Calculated properties

[r²SCAN] YBiRuO6 in P-31c: n(Y 4d) per atom summed over filled states = 1.1, centre of gravity of the occupied Y 4d states with respect to the Fermi energy = -3.54 eV, n(Bi 6s) per atom summed over filled states = 1.6, centre of gravity of the occupied Bi 6s states with respect to the Fermi energy = -8.63 eV, n(Bi 6p) per atom summed over filled states = 1.2, centre of gravity of the occupied Bi 6p states with respect to the Fermi energy = -4.55 eV